Computed values

Ga5Ni2Pt2Ru (space group P4mm, #99), under 2 GPa / HSE06 / electronic DOS in a window of about ±0.2 eV centered on the Fermi energy 0.247 states/eV per atom
Ru3Ge (space group P63/mmc) / vdW-DF-cx / electronic DOS in a window of about ±0.2 eV centered on the Fermi energy 1.510 states/eV per atom
AuGeSb (space group F-43m, #216) / HSE06 / electronic DOS in a window of about ±0.2 eV centered on the Fermi energy 0.188 states/eV per atom / Fermi velocity averaged over the Fermi surface 9.286 10⁵ m/s
NiSc3Zn2 (space group P4/mmm, #123) / r²SCAN / electronic DOS in a window of about ±0.2 eV centered on the Fermi energy 0.654 states/eV per atom
CoNi4 (space group I4/m, #87) / PBEsol / electronic DOS in a window of about ±0.2 eV centered on the Fermi energy 1.328 states/eV per atom / spin polarization near EF -74.03 % / largest atomic spin magnetic moment 1.703 μB / MAE (positive for easy axis) -0.020 meV/atom / magnetocrystalline anisotropy constant K (K > 0 for an easy axis) -0.303 MJ/m³ / mL (most magnetic element) 0.072 μB [lab value: Co0.2Ni0.8 (alloy, Fm-3m): magnetic anisotropy constant = -0.0004 MJ/m³ (293 K, K1; composition in %)]
Zr2Mo2C3N (space group R-3m) / TPSS / electronic DOS in a window of about ±0.2 eV centered on the Fermi energy 0.395 states/eV per atom
BaGaSiF (space group P4/nmm), on the lattice of BaAlSiF / LDA (remark: doubtful) / electronic DOS in a window of about ±0.2 eV centered on the Fermi energy 0.131 states/eV per atom
BIn2LaMn2 (space group P4/mmm, #123), in the LaRu2In2B lattice / PBEsol / electronic DOS in a window of about ±0.2 eV centered on the Fermi energy 0.732 states/eV per atom / spin polarization near EF 36.73 % / largest atomic spin magnetic moment 2.503 μB
Al2C2Mo5N (space group R-3m, #166), under 5 GPa / MS2 / electronic DOS in a window of about ±0.2 eV centered on the Fermi energy 0.855 states/eV per atom
As2Ga5Sb3 (space group R-3m, #166) / PBEsol / electronic DOS in a window of about ±0.2 eV centered on the Fermi energy 0.492 states/eV per atom
AuBaPbZn2 (space group I4mm, #107) / r²SCAN / electronic DOS in a window of about ±0.2 eV centered on the Fermi energy 0.382 states/eV per atom / VRH shear modulus G 22.05 GPa / Hill Young's modulus EH 58.20 GPa / C11 103.0 GPa / C12 14.98 GPa / C13 43.42 GPa
Al2Cu3NbRu2 (space group P3m1, #156) / PBEsol / electronic DOS in a window of about ±0.2 eV centered on the Fermi energy 0.421 states/eV per atom
SbSrZr (space group I4/mmm, #139), (001) in-plane biaxial strain of +2.4% / r²SCAN / electronic DOS in a window of about ±0.2 eV centered on the Fermi energy 0.969 states/eV per atom / strain energy Es 9.658 meV/atom / average in-plane stress (σxx + σyy)/2 (tensile > 0) 2.091 GPa
FeIrNiTa (space group Pmmm, #47) / PBEsol+SOC / electronic DOS in a window of about ±0.2 eV centered on the Fermi energy 0.606 states/eV per atom / largest atomic spin magnetic moment 1.672 μB / largest magnitude of the atomic orbital moment μL 0.044 μB
Nb3MoN4 (space group P-6m2), +1% biaxial strain in the (0001) plane / PBEsol / electronic DOS in a window of about ±0.2 eV centered on the Fermi energy 0.290 states/eV per atom / strain energy Es 4.220 meV/atom / average in-plane stress (σxx + σyy)/2 (tensile > 0) 7.039 GPa
AlAu6In (space group P4/mmm, #123) / PBEsol / electronic DOS in a window of about ±0.2 eV centered on the Fermi energy 0.321 states/eV per atom